{"formula": "As3K5Sn", "sg": "#14", "case": "neutral As vacancy (6-fold site), 36-atom cell, from the pure elements", "xc": "DFT (r2SCAN)", "defect formation energy [eV]": 1.86}
{"formula": "FeCoO2", "sg": "P4/mmm", "xc": "MACE-MPA-0 (machine-learned potential)", "remark": "not the ground state", "elastic constant C44 [GPa]": 82.88, "Poisson's ratio (Hill average)": 0.331}
{"formula": "GeSeSnTe", "sg": "#160", "case": "(11-20) surface, 8.3 Å film", "xc": "hybrid DFT (HSE06)", "electron affinity [eV]": 3.87}
{"formula": "ZrTiSi2", "sg": "Pmn21", "xc": "DFT-PBEsol", "lattice constant a [Å]": 3.698, "lattice constant b [Å]": 6.696, "lattice constant c [Å]": 5.137, "density [g/cm³]": 5.097, "mean distance to the nearest neighbour [Å]": 2.523, "shortest distance between two atoms [Å]": 2.424}
{"formula": "rhombohedral Sb2Se3", "sg": "#166", "case": "2D form, 3 layers", "xc": "PBE+D3(BJ)", "cleavage energy [J/m²]": 0.43}
{"formula": "MgZnSn2O6", "sg": "R3", "xc": "PBEsol+U", "remark": "doubtful: it includes the strain energy of another functional's geometry", "energy of mixing from ZnSnO3 and MgSnO3 in the R32 structure [meV/atom]": -3.412}
{"formula": "AlAsInP", "sg": "#160", "case": "(11-20) surface, 10.3 Å film", "xc": "HSE06@PBE", "computed band gap [eV]": 1.51}
{"formula": "NaNO2", "sg": "Imm2", "xc": "LAK", "computed smallest direct gap [eV]": 3.122, "lab value": "optical gap 3.14 eV (single crystal, 298 K, approximate, optical absorption edge)"}